Relaxed structures from a DFT study of these cases:
- a Ga vacancy with added H near the interface of amorphous HfO2 on amorphous InGaZnO4
- a Ga vacancy near the interface of amorphous HfO2 on amorphous InGaZnO4

They can include metastable forms and reference structures, such as a clean host or a free molecule. Learned potentials proposed many of the starting structures, and made any amorphous part.

A periodic cell (Ga19Hf40In20O160Zn20, charge -1), relaxed in r2SCAN:
259
Lattice="11 0 0 0 11 0 0 0 26.3517" pbc="T T T"
O 7.883 1.067 0.054
O 6.012 8.373 0.136
In 1.698 9.294 0.243
O 5.195 0.084 0.432
O 4.374 5.647 0.417
Ga 0.791 4.329 0.678
O 3.4 8.229 0.659
O 10.269 5.535 0.787
In 9.573 2.072 0.93
Zn 5.207 2.022 1.003
O 0.157 7.9 1.186
O 7.593 9.789 1.535
Zn 6.888 7.431 1.617
O 7.104 5.38 1.741
In 1.856 1.036 1.84
In 4.855 9.565 1.785
O 0.673 2.801 1.926
In 9.652 9.507 1.905
O 0.739 10.247 1.877
O 1.755 5.367 1.964
Zn 7.259 0.618 2.07
Ga 8.954 5.474 2.15
In 3.615 6.545 2.142
O 3.602 2.189 2.165
O 6.572 2.413 2.359
O 8.67 7.392 2.369
O 9.176 3.64 2.607
Ga 0.644 6.79 2.585
O 9.251 0.826 2.69
O 3.223 10.522 2.705
O 5.255 7.747 2.807
Zn 2.914 3.804 2.88
Zn 6.16 4.161 3.054
O 2.028 7.791 3.227
O 5.804 10.889 3.379
O 4.443 4.886 3.501
O 10.38 5.897 3.624
Ga 1.762 9.648 3.55
Zn 4.231 1.023 3.695
In 0.03 3.804 3.741
Zn 8.208 2.406 3.903
O 10.21 9.228 3.949
O 1.219 0.582 4.101
O 1.898 3.97 4.53
In 8.987 7.548 4.56
In 10.218 0.254 4.663
O 7.323 6.021 4.847
In 5.641 7.287 4.797
Ga 6.798 10.412 4.82
O 7.207 8.681 4.924
O 6.771 3.23 4.993
O 10.147 2.579 5.142
O 8.192 0.614 5.253
O 3.7 6.629 5.264
O 2.496 9.581 5.276
O 3.759 1.906 5.387
In 3.52 4.56 5.657
In 2.082 0.595 6.076
Zn 5.495 2.1 6.126
Ga 7.083 4.678 6.093
Ga 2.923 8.039 6.133
O 5.901 0.079 6.287
O 9.77 7.461 6.473
O 0.079 10.583 6.587
O 4.752 8.422 6.707
Ga 10.658 3.095 6.866
O 5.412 4.91 6.902
Ga 7.85 0.921 7.108
Zn 0.105 8.697 7.186
O 0.06 4.805 7.366
O 8.318 4.755 7.426
O 1.695 7.586 7.37
O 1.051 1.95 7.466
Ga 4.869 10.104 7.46
Ga 9.649 6.041 7.619
O 9.274 2.131 7.689
O 6.601 2.16 7.733
O 2.952 4.391 7.685
Zn 5.428 6.922 7.737
O 3.143 10.707 7.726
O 8.562 10.549 8.091
Zn 1.663 5.816 8.21
In 10.513 0.469 8.474
Zn 2.256 2.792 8.736
O 7.071 7.266 8.658
Ga 4.678 4.405 8.779
O 5.78 10.322 8.998
In 7.99 3.338 9.053
O 4.468 6.211 9.22
O 10.03 6.828 9.213
O 4.195 2.656 9.315
In 7.573 9.14 9.259
O 0.519 9.64 9.261
Ga 2.323 10.171 9.305
Zn 5.705 1.29 9.444
O 6.276 4.406 9.966
O 1.954 6.019 10.129
O 3.451 8.931 10.06
O 2.089 0.689 10.244
O 10.121 1.421 10.244
O 7.293 1.882 10.446
In 6.136 6.53 10.522
O 1.697 3.207 10.566
O 9.142 4.174 10.555
Ga 9.457 5.987 10.681
O 9.052 9.395 10.794
Ga 2.728 7.469 10.968
O 6.312 8.713 11.086
Ga 10.957 9.268 11.075
Ga 4.817 9.835 11.137
O 5.037 0.631 11.217
In 3.442 1.887 11.318
Ga 1.367 4.793 11.358
In 8.679 0.612 11.479
Zn 0.659 1.396 11.455
O 7.993 6.621 11.591
Zn 6.663 3.223 11.795
O 1.136 8.036 11.828
O 4.253 6.739 11.919
O 10.766 5.59 11.995
O 10.848 10.729 12.223
In 9.652 3.638 12.542
In 8.049 8.624 12.583
O 3.822 3.381 12.698
O 3.953 9.477 12.735
O 8.195 2.205 12.93
O 0.443 2.757 12.907
Ga 4.059 5.179 12.88
O 6.057 4.572 13.064
O 2.029 5.125 13.104
O 7.889 10.646 13.172
O 2.615 1.177 13.308
Zn 5.028 8.087 13.421
O 9.998 8.24 13.521
Zn 7.392 5.957 13.585
Hf 0.381 6.807 13.691
O 8.942 4.916 13.937
O 6.801 7.714 13.898
Hf 2.153 2.94 14.005
Zn 10.541 10.08 14.001
Zn 3.268 10.532 14.181
O 1.899 7.549 14.639
Hf 7.898 1.022 14.702
O 4.35 5.68 14.662
O 6.238 2.312 15.08
O 1.289 10.039 15.065
O 9.668 0.209 15.303
Hf 5.596 4.205 15.267
O 4.536 8.441 15.282
O 10.654 6.001 15.503
O 9.094 2.625 15.638
O 3.673 3.007 15.633
O 1.031 2.723 15.685
O 7.138 5.394 15.761
O 1.279 0.252 15.934
Hf 9.131 4.604 15.931
Hf 3.347 6.945 15.911
O 6.671 10.895 15.901
O 4.051 10.842 15.974
O 2.155 5.293 16.262
Hf 4.96 1.447 16.476
Hf 10.594 1.521 16.625
Hf 5.702 9.284 16.652
O 7.264 8.049 17.017
Hf 0.955 9.536 17.075
O 10.51 8.03 17.206
Hf 2.146 3.452 17.269
O 5.462 4.215 17.304
Hf 0.589 6.21 17.336
O 10.834 4.195 17.358
O 2.112 7.795 17.357
O 4.691 7.309 17.623
O 8.354 4.786 17.837
Hf 6.677 6.07 17.944
O 10.429 10.597 17.872
O 6.021 1.462 18.144
O 9.393 1.993 18.239
O 3.608 2.269 18.166
Hf 8.841 8.672 18.216
O 1.127 1.905 18.278
O 2.316 10.217 18.317
O 5.127 9.823 18.584
O 2.067 5.043 18.694
O 7.913 10.39 18.68
Hf 3.463 8.502 19.044
Hf 5.282 3.252 19.175
Hf 9.812 3.841 19.167
O 10.571 6.008 19.22
O 7.983 7.123 19.202
Hf 9.539 0.486 19.592
Hf 2.568 0.865 19.571
O 5.737 5.339 19.587
Hf 6.275 0.198 19.816
O 1.609 7.811 19.837
O 9.899 8.737 20.017
O 6.852 2.565 20.233
O 4.539 1.274 20.35
O 8.584 4.779 20.422
Hf 1.319 5.748 20.386
O 0.397 0.173 20.527
O 2.969 9.979 20.626
O 9.611 2.262 20.717
O 0.373 3.989 20.681
O 4.25 7.616 20.652
O 4.141 3.817 20.762
Hf 9.204 6.676 20.844
O 8.066 0.182 21.005
Hf 0.677 9.141 21.098
O 2.217 1.968 21.294
Hf 4.646 5.713 21.518
O 5.957 9.878 21.496
Hf 0.318 2.228 21.821
Hf 7.627 3.574 21.768
O 0.073 6.942 21.788
O 7.916 7.791 21.899
O 2.526 5.92 21.975
O 6.464 5.209 22.213
Hf 4.123 9.226 22.25
Hf 4.104 2.332 22.28
Hf 7.864 9.75 22.433
O 2.017 8.677 22.617
O 10.059 9.516 22.586
O 4.008 0.236 22.83
O 8.855 5.457 22.802
O 6.149 2.459 22.88
O 5.035 7.369 23.086
O 4.11 4.275 23.173
O 8.752 2.786 23.291
O 0.559 0.783 23.424
Hf 1.497 6.922 23.424
O 0.398 3.374 23.486
Hf 7.201 6.677 23.539
O 8.495 0.043 24.052
O 7.18 8.729 24.137
O 3.218 2.128 24.273
Hf 9.635 4.405 24.361
Hf 10.382 10.387 24.395
O 6.11 0.297 24.541
O 3.944 9.27 24.503
Hf 7.283 2 24.566
O 0.071 5.986 24.587
O 2.921 6.318 24.706
Hf 4.112 0.248 24.853
Hf 1.158 2.049 24.947
O 5.859 5.816 24.872
O 0.586 8.599 24.913
Hf 3.928 4.315 25.128
O 8.491 6.388 25.171
Hf 4.558 7.403 25.272
O 8.102 3.682 25.537
O 5.487 3.038 25.72
Hf 7.246 10.015 25.789
O 10.812 0.748 25.931
O 10.664 3.273 25.891
Hf 10.139 7.251 25.859
O 9.277 9.223 25.938
O 2.178 3.69 25.976
O 2.371 0.358 26.093
Zn 6.668 4.758 26.313

A periodic cell (Ga19Hf40In20O160Zn20, charge +3, net moment 2 μB), relaxed in r2SCAN:
259
Lattice="11 0 0 0 11 0 0 0 26.3517" pbc="T T T"
O 7.942 1.113 0.104
O 6.128 8.444 0.132
In 1.78 9.344 0.278
O 4.437 5.763 0.421
O 5.268 0.127 0.464
Ga 0.866 4.396 0.697
O 3.513 8.316 0.652
O 10.33 5.591 0.757
Zn 5.256 2.089 1.007
In 9.628 2.176 0.963
O 0.238 7.954 1.131
Zn 6.957 7.463 1.615
O 7.643 9.872 1.56
O 7.185 5.425 1.708
In 4.912 9.614 1.836
In 1.899 1.09 1.912
O 0.729 2.873 1.946
In 9.725 9.545 1.88
O 0.781 10.307 1.865
O 1.84 5.424 1.964
Zn 7.294 0.669 2.09
O 3.671 2.219 2.18
Ga 9.027 5.533 2.163
In 3.679 6.635 2.192
O 8.76 7.477 2.281
O 6.649 2.45 2.383
Ga 0.708 6.841 2.537
O 9.225 3.689 2.634
O 9.268 0.855 2.66
O 5.376 7.787 2.805
O 3.269 10.533 2.782
Zn 2.971 3.841 2.87
Zn 6.249 4.236 3.024
O 2.064 7.896 3.107
O 5.896 10.938 3.404
O 4.525 4.933 3.464
O 10.451 5.97 3.591
Ga 1.731 9.69 3.561
Zn 4.27 1.029 3.712
In 0.095 3.876 3.773
O 10.273 9.265 3.929
Zn 8.212 2.502 3.975
O 1.231 0.658 4.064
O 1.98 4.046 4.535
In 9.062 7.602 4.541
In 10.189 0.355 4.574
O 7.601 5.992 4.618
In 5.756 7.205 4.802
Ga 6.799 10.414 4.914
O 3.658 6.864 4.977
O 7.243 8.68 4.993
O 6.736 3.293 5.054
O 10.139 2.683 5.162
O 8.145 0.709 5.256
O 3.745 1.793 5.398
O 2.226 9.538 5.368
In 3.606 4.841 5.542
Ga 7.185 4.808 5.989
In 2.056 0.604 6.078
Ga 3.001 8.083 6.143
Zn 5.407 2.17 6.161
O 5.908 0.088 6.407
O 5.543 5.578 6.38
O 10.981 10.704 6.401
O 9.807 7.512 6.523
O 4.737 8.479 6.817
Zn 0.279 8.786 6.811
Ga 10.625 3.098 6.911
Ga 7.701 1.001 7.118
O 1.754 7.517 7.35
O 0.998 1.94 7.491
O 3.023 4.54 7.515
O 10.906 4.823 7.466
O 8.211 4.895 7.511
Ga 4.78 10.159 7.596
O 9.192 2.193 7.729
Ga 9.566 6.145 7.686
O 6.476 2.284 7.78
Zn 5.494 6.947 7.781
O 3.03 10.685 7.814
Zn 1.538 5.717 7.991
O 8.428 10.57 8.011
In 10.386 0.393 8.297
O 7.155 7.284 8.712
O 0.39 9.55 8.749
Zn 2.127 2.05 9.016
In 7.998 3.431 9.082
O 5.752 10.479 9.139
Ga 3.801 4.546 9.2
O 4.509 6.268 9.333
In 7.539 9.213 9.259
Ga 2.21 9.757 9.419
Zn 5.633 1.525 9.497
O 3.967 2.738 9.516
O 10.027 6.717 9.451
O 3.795 8.832 9.871
O 2.246 5.431 10.105
Ga 10.741 8.385 10.058
O 10.188 0.967 10.222
O 6.425 4.423 10.203
O 2.175 0.381 10.297
O 7.38 1.85 10.327
In 6.311 6.477 10.54
Ga 3.093 7.151 10.502
O 1.484 8.22 10.615
O 1.412 2.795 10.713
O 9.177 9.188 10.742
O 9.27 3.967 10.849
Ga 4.926 9.969 10.946
Ga 9.593 5.746 11
O 6.364 8.649 11.087
O 5.058 0.837 11.305
Zn 0.682 1.001 11.416
In 8.633 0.612 11.453
In 3.347 1.928 11.549
Ga 1.487 4.396 11.632
Zn 6.782 3.263 11.727
O 8.088 6.505 11.83
O 0.159 5.847 12.042
O 4.368 6.571 12.004
O 3.244 3.936 12.295
In 7.983 8.561 12.547
O 4.173 9.629 12.603
In 9.692 3.194 12.859
O 7.586 10.575 12.897
O 10.421 0.909 12.954
O 7.881 2.176 12.975
O 2.315 1.044 13.148
Ga 4.402 5.033 13.103
O 0.702 3.505 13.211
Zn 4.924 8.032 13.195
O 6.143 4.364 13.267
O 1.41 8.081 13.364
O 9.784 8.345 13.691
Zn 7.427 5.874 13.805
O 9.287 5.019 13.909
Hf 10.768 6.62 13.943
Zn 3.057 10.366 13.882
O 6.694 7.724 14.081
O 1.358 9.146 14.143
Zn 10.139 10.254 14.071
Hf 7.112 0.873 14.468
Hf 1.122 1.95 14.469
O 1.715 6.242 14.765
O 4.353 5.026 14.971
O 4.2 7.966 15.015
O 5.319 1.8 15.178
O 10.319 2.687 15.37
O 5.95 10.405 15.44
O 8.607 10.894 15.375
O 0.302 0.251 15.481
Hf 5.969 3.722 15.516
O 7.802 2.524 15.695
O 7.326 5.26 15.748
O 2.916 10.679 15.787
O 2.214 2.608 15.917
O 10.267 6.183 15.876
Hf 9.251 4.388 16.015
O 1.75 5.436 15.999
Hf 5.968 8.474 16.037
Hf 3.542 6.526 16.117
Hf 9.607 1.153 16.506
Hf 4.634 0.371 16.668
Hf 1.201 9.888 16.814
O 7.635 7.926 16.917
O 2.287 7.92 17.143
O 5.183 6.853 17.217
O 10.729 8.372 17.189
O 5.547 4.032 17.376
O 10.982 4.252 17.425
Hf 0.562 6.528 17.441
O 4.849 9.5 17.598
Hf 1.887 3.399 17.673
O 10.472 10.751 17.817
O 8.497 4.635 17.865
Hf 6.927 5.939 18.037
O 5.752 1.125 18.185
Hf 8.954 8.8 18.22
O 9.269 2.05 18.275
O 2.306 10.517 18.299
O 3.462 2.333 18.418
O 2.223 5.361 18.466
O 8.015 10.513 18.71
O 0.951 2.145 18.881
Hf 3.457 8.68 18.997
Hf 5.251 3.18 19.217
Hf 9.988 3.811 19.204
O 10.653 6.126 19.219
O 8.105 7.176 19.211
Hf 9.783 0.566 19.649
O 5.899 5.248 19.603
O 1.627 7.96 19.706
Hf 2.617 0.971 19.798
Hf 6.533 0.462 19.998
O 9.935 8.878 20.024
O 6.956 2.522 20.192
O 8.698 4.782 20.386
Hf 1.482 5.917 20.364
O 4.346 7.559 20.365
O 4.66 1.404 20.503
O 3.366 10.066 20.469
O 0.597 0.143 20.606
O 9.786 2.341 20.744
O 0.542 4.183 20.702
O 4.165 3.911 20.776
Hf 9.285 6.667 20.865
O 8.323 0.279 21.074
Hf 0.631 9.156 21.148
O 6.126 9.993 21.445
O 2.316 2.062 21.495
Hf 4.755 5.79 21.483
O 0.193 7.025 21.735
Hf 7.733 3.642 21.776
Hf 0.429 2.427 21.934
O 8.035 7.839 21.895
O 2.643 6.057 21.958
O 6.566 5.259 22.203
Hf 4.272 9.319 22.256
Hf 4.208 2.447 22.37
Hf 8.011 9.788 22.447
O 2.169 8.776 22.5
O 10.154 9.546 22.639
O 8.951 5.495 22.757
O 4.103 0.276 22.855
O 6.284 2.528 22.875
O 5.145 7.452 22.959
O 4.214 4.371 23.202
O 8.873 2.879 23.285
Hf 1.62 7.05 23.447
O 0.592 0.924 23.464
Hf 7.279 6.738 23.522
O 0.531 3.54 23.551
O 8.576 0.125 24.071
O 7.254 8.802 24.115
O 3.33 2.184 24.325
Hf 9.732 4.5 24.396
O 0.158 6.108 24.544
O 4.052 9.312 24.48
Hf 10.468 10.494 24.456
O 6.18 0.389 24.57
Hf 7.396 2.054 24.573
O 3.017 6.417 24.69
Hf 4.181 0.293 24.89
O 5.934 5.914 24.861
O 0.692 8.704 24.892
Hf 1.262 2.111 25.019
O 8.579 6.412 25.127
Hf 4.013 4.41 25.167
Hf 4.649 7.485 25.317
O 8.207 3.713 25.557
O 5.578 3.136 25.75
Hf 10.209 7.331 25.836
Hf 7.3 10.083 25.787
O 10.748 3.331 25.901
O 9.338 9.293 25.941
O 10.882 0.819 25.978
O 2.266 3.77 25.999
O 2.438 0.423 26.109
Zn 6.769 4.821 26.277

A periodic cell (Ga19Hf40In20O160Zn20, charge +1), relaxed in r2SCAN:
259
Lattice="11 0 0 0 11 0 0 0 26.3517" pbc="T T T"
O 7.961 1.151 0.051
O 6.111 8.443 0.116
In 1.774 9.351 0.284
O 4.426 5.76 0.414
O 5.264 0.119 0.455
O 3.504 8.316 0.65
Ga 0.844 4.387 0.69
O 10.323 5.593 0.761
Zn 5.275 2.071 1.01
In 9.633 2.139 0.971
O 0.229 7.955 1.132
O 7.661 9.866 1.523
Zn 6.962 7.473 1.594
O 7.181 5.428 1.688
In 4.925 9.614 1.841
In 1.9 1.085 1.913
O 0.722 2.865 1.939
In 9.704 9.532 1.893
O 0.761 10.309 1.865
O 1.833 5.419 1.951
Zn 7.306 0.648 2.143
O 3.668 2.215 2.18
Ga 9.015 5.531 2.166
In 3.672 6.638 2.181
O 8.759 7.463 2.306
O 6.623 2.443 2.405
Ga 0.699 6.831 2.531
O 9.221 3.689 2.632
O 9.285 0.872 2.688
O 5.376 7.776 2.796
O 3.253 10.525 2.758
Zn 2.97 3.841 2.861
Zn 6.229 4.233 2.986
O 2.054 7.888 3.105
O 5.861 10.886 3.446
O 4.518 4.942 3.459
O 10.46 5.958 3.6
Ga 1.723 9.688 3.557
Zn 4.272 1.02 3.713
In 0.087 3.864 3.773
Zn 8.179 2.492 3.946
O 10.277 9.262 3.941
O 1.234 0.656 4.067
O 1.978 4.048 4.525
In 9.065 7.591 4.547
In 10.187 0.359 4.585
O 7.61 5.974 4.62
In 5.762 7.183 4.786
Ga 6.784 10.393 4.942
O 3.662 6.865 4.98
O 7.243 8.659 5.014
O 6.74 3.275 5.071
O 10.149 2.679 5.176
O 8.139 0.689 5.269
O 3.747 1.793 5.4
O 2.244 9.541 5.357
In 3.604 4.839 5.538
Ga 7.19 4.79 5.992
In 2.062 0.6 6.081
Ga 3.006 8.087 6.144
Zn 5.409 2.16 6.175
O 5.903 0.08 6.433
O 5.548 5.573 6.375
O 10.989 10.699 6.407
O 9.806 7.501 6.53
O 4.736 8.477 6.828
Zn 0.271 8.78 6.825
Ga 10.635 3.096 6.921
Ga 7.701 1.001 7.127
O 1.749 7.512 7.335
O 1.011 1.94 7.494
O 3.023 4.548 7.511
O 10.908 4.822 7.48
O 8.211 4.894 7.519
Ga 4.777 10.149 7.625
O 9.204 2.191 7.738
Ga 9.563 6.144 7.707
O 6.489 2.288 7.783
Zn 5.504 6.945 7.777
O 3.022 10.672 7.814
Zn 1.54 5.72 8.007
O 8.429 10.566 8.017
In 10.388 0.386 8.305
O 7.156 7.294 8.717
O 0.38 9.54 8.753
Zn 2.134 2.034 9.029
In 8.007 3.428 9.095
Ga 3.806 4.539 9.198
O 5.752 10.479 9.156
O 4.511 6.263 9.324
In 7.527 9.224 9.283
Ga 2.207 9.745 9.429
Zn 5.641 1.517 9.517
O 3.969 2.737 9.514
O 10.027 6.713 9.467
O 3.805 8.83 9.86
O 2.252 5.43 10.103
Ga 10.739 8.382 10.076
O 10.212 0.954 10.227
O 6.426 4.422 10.201
O 2.179 0.372 10.296
O 7.4 1.852 10.335
In 6.305 6.476 10.542
Ga 3.103 7.154 10.505
O 1.495 8.21 10.59
O 1.424 2.795 10.717
O 9.172 9.189 10.748
O 9.286 3.974 10.863
Ga 9.594 5.754 11.037
Ga 4.897 9.975 10.99
O 6.338 8.648 11.097
O 5.052 0.833 11.327
Zn 0.695 1.005 11.44
In 8.658 0.623 11.469
In 3.351 1.913 11.567
Ga 1.496 4.4 11.631
Zn 6.794 3.255 11.725
O 8.068 6.512 11.817
O 0.178 5.886 12.048
O 4.372 6.554 11.997
O 3.257 3.928 12.301
In 7.945 8.574 12.557
O 4.066 9.588 12.597
In 9.705 3.212 12.898
O 7.517 10.593 12.851
O 10.418 0.908 12.961
O 7.899 2.183 12.98
O 2.282 1.023 13.147
Ga 4.422 5.021 13.104
O 0.724 3.531 13.197
Zn 4.869 8.027 13.209
O 6.163 4.356 13.263
O 1.31 8.16 13.516
O 9.674 8.329 13.704
Zn 7.455 5.884 13.794
O 9.284 5.037 13.903
Hf 10.865 6.744 13.928
Zn 2.887 10.256 13.88
Zn 10.275 10.214 14.038
O 6.657 7.711 14.077
Hf 7.144 0.857 14.446
O 1.096 9.294 14.436
Hf 1.171 2.004 14.484
O 1.78 6.257 14.837
O 4.395 5.024 14.969
O 4.2 7.985 15.042
O 5.356 1.793 15.158
O 10.337 2.754 15.327
O 8.68 10.909 15.312
O 6.012 10.393 15.448
Hf 6.009 3.712 15.509
O 0.363 0.413 15.585
O 7.832 2.507 15.702
O 7.341 5.267 15.749
O 2.964 10.704 15.792
O 2.302 2.664 15.894
O 10.323 6.21 15.863
Hf 9.294 4.451 15.983
Hf 5.992 8.461 16.029
O 1.804 5.393 16.064
Hf 3.568 6.517 16.119
Hf 9.612 1.202 16.466
Hf 4.672 0.361 16.632
Hf 1.195 9.883 16.741
O 7.676 7.931 16.893
O 5.224 6.85 17.213
O 2.331 7.889 17.184
O 10.768 8.362 17.21
O 5.562 4.021 17.367
O 10.992 4.255 17.426
Hf 0.599 6.525 17.445
O 4.866 9.499 17.601
Hf 1.901 3.416 17.655
O 8.518 4.643 17.849
O 10.398 10.715 17.791
Hf 6.945 5.934 18.033
O 5.744 1.141 18.183
Hf 8.977 8.815 18.195
O 9.264 2.052 18.265
O 2.279 10.489 18.285
O 3.454 2.352 18.433
O 2.237 5.334 18.522
O 7.984 10.495 18.722
O 0.949 2.137 18.843
Hf 3.447 8.69 18.975
Hf 5.247 3.177 19.207
Hf 9.985 3.81 19.189
O 10.659 6.119 19.219
O 8.11 7.181 19.196
Hf 9.764 0.561 19.618
O 5.899 5.248 19.595
O 1.627 7.944 19.72
Hf 2.595 0.966 19.767
Hf 6.523 0.461 19.99
O 9.933 8.859 20.022
O 6.955 2.523 20.182
O 8.693 4.786 20.374
Hf 1.473 5.903 20.377
O 4.345 7.577 20.365
O 4.653 1.4 20.496
O 3.336 10.07 20.469
O 0.577 0.144 20.587
O 9.783 2.334 20.72
O 0.527 4.172 20.716
O 4.17 3.912 20.778
Hf 9.283 6.676 20.846
O 8.316 0.281 21.067
Hf 0.636 9.154 21.128
O 6.118 9.993 21.44
O 2.303 2.055 21.476
Hf 4.752 5.799 21.47
O 0.185 7.024 21.742
Hf 7.724 3.646 21.762
Hf 0.413 2.41 21.924
O 8.026 7.838 21.885
O 2.645 6.061 21.962
O 6.56 5.266 22.197
Hf 4.262 9.32 22.241
Hf 4.201 2.442 22.357
Hf 8.007 9.787 22.436
O 2.16 8.781 22.499
O 10.154 9.537 22.629
O 8.944 5.497 22.746
O 4.101 0.277 22.848
O 6.279 2.53 22.856
O 5.135 7.457 22.952
O 8.894 2.865 23.244
O 4.206 4.366 23.201
Hf 1.614 7.057 23.445
O 0.593 0.912 23.454
O 0.529 3.526 23.547
Hf 7.274 6.745 23.519
O 8.581 0.124 24.045
O 7.25 8.81 24.107
O 3.317 2.179 24.317
Hf 9.729 4.5 24.368
Hf 10.465 10.48 24.442
O 0.157 6.1 24.54
O 4.042 9.315 24.471
O 6.179 0.396 24.565
Hf 7.42 2.044 24.551
O 3.005 6.418 24.689
Hf 4.183 0.294 24.885
O 5.926 5.925 24.853
O 0.701 8.694 24.889
Hf 1.252 2.105 25.011
O 8.582 6.436 25.113
Hf 3.997 4.407 25.163
Hf 4.642 7.491 25.31
O 8.164 3.758 25.468
O 5.549 3.143 25.761
Hf 10.211 7.33 25.829
Hf 7.307 10.094 25.799
O 10.716 3.321 25.897
O 9.345 9.286 25.909
O 10.888 0.803 25.966
O 2.243 3.767 25.989
O 2.439 0.421 26.108
Zn 6.742 4.818 26.27
